First-principles data

GeSiS4 (space group I-4, no. 82)
functional: DFT-HSE06
theoretical least direct gap: 3.79 eV
theoretical band gap with spin-orbit coupling: 3.47 eV

hexagonal BaTiO3 (space group P63/mmc, no. 194)
functional: HSE06, of the electrons alone, at long wavelengths
birefringence: 0.054
refractive index: 2.227
experiment: refractive index 2.2 (hexagonal, mean index); BaTiO3 (P4mm): size of the birefringence 0.07 (single crystal)

Y2O2Te (space group I4/mmm), (001) surface
functional: DFT-r2SCAN
remark: may be polar
surface energy: 1.63 J/m²

MnTe (space group P4/nmm)
functional: DFT-HSE06
theoretical least direct gap: 2.41 eV
experiment: MnTe (NiAs type, P63/mmc): smallest direct gap 1.3 eV (approximate)

(100) Sn2Sb surface (space group I41/amd, no. 141)
functional: r2SCAN+rVV10
work function: 4.29 eV

ZnAl10O16 (space group R3m, no. 160)
functional: DFT-HSE06
lattice thermal conductivity in its best direction at 300 K by the Boltzmann equation in HSE06: 21.64 W/(m K)

α-GeTe (space group R3m), temperature: 300, bands: hse06, carriers: holes, doping: 19
functional: phonons at Γ and the response to a field (r2SCAN+rVV10)
static permittivity, as AMSET was given it: 81.4
polar phonon's effective energy: 20 meV

Na3P (space group P213), temperature: 600, bands: hse06, doping: 21
functional: r2SCAN's bands fitted to HSE06's (with spin-orbit coupling)
band gap of the bands used, in HSE06 with spin-orbit coupling, negative for an overlap: 1.27 eV

La2Y5Ac4ScO18 (space group P21/c)
functional: DFT-r2SCAN
formation energy: -3.75 eV per atom

CdAlAsSe (space group P3m1, no. 156)
functional: DFT-r2SCAN
net magnetic moment: 0.00 μB per atom

Li4ScTi3O8 (space group P-4m2, no. 115)
functional: DFT-r2SCAN
density: 3.94 g/cm³
energy above competing phases: 17 meV/atom
states at Fermi level: 0.22 per eV per atom

Tb2Fe12As7 (space group P-6)
functional: DFT-r2SCAN
remark: 4f moments left out
net magnetic moment: 0.00 μB per atom

marcasite-type FeSe2 (space group Pnnm, no. 58)
functional: DFT-r2SCAN
density: 7.19 g/cm³
cohesive energy: 3.54 eV/atom
experiment: density 7.134 g/cm³ (300 K)

Nb2Zn3Ga3 (space group Fmmm, no. 69), spin-orbit: if heavy
functional: phonons alone in r2SCAN, at 300 K
phonon-limited resistivity at 300 K: 12.76 μΩ cm
mean free path of electrons at 300 K in r2SCAN, with any correction for spin-orbit coupling: 12.8 nm

Li2LaScCd2BiSbAs2 (space group P3m1, no. 156)
functional: DFT-r2SCAN
bulk modulus: 55 GPa

BaCuF4 (space group I4/mcm, no. 140)
functional: r2SCAN+U
remark: the magnetic order is undecided
largest atomic moment: 0.78 μB
magnetisation: 0.00 T
lead of parallel spins over the best other order: 0.0 meV per magnetic atom

BaPr2Se3 (space group P-3m1), (10-13) surface
functional: r2SCAN+rVV10
work function: 2.17 eV

Ti2Mo2In (space group I4/mmm, no. 139)
functional: isotropic Eliashberg theory in r2SCAN
superconducting temperature by isotropic Eliashberg theory: 0.5 K

PtHg4 (space group Im-3m, no. 229)
functional: phonons alone in r2SCAN, at 300 K
mean free path of electrons at 300 K in r2SCAN: 18.1 nm

TbYSe2 (space group R-3m, no. 166)
functional: DFT-PBEsol
logarithmic mean energy of the phonons that couple: 10.2 meV
London penetration depth without defects: 40 nm
coherence length without defects: 211 nm
spread of the superconducting gap over the Fermi surface: 69 %
product of λ and the phonons' mean square energy: 113 meV²

(ClF2)(PF6) (space group C2/c, no. 15), (100)-oriented surface
functional: r2SCAN+rVV10
ionization potential: 9.59 eV

ZnAu2O4 (space group I41/amd, no. 141)
functional: DFT-r2SCAN
shear modulus: 29 GPa
Young's modulus: 78 GPa

YZr2B6 (space group P6/mmm, no. 191)
functional: DFT-r2SCAN
shear modulus: 216 GPa
Young's modulus: 485 GPa

AlBAs2 (space group I-42d)
functional: DFT-HSE06
theoretical least direct gap: 1.46 eV
theoretical band gap with spin-orbit coupling: 1.36 eV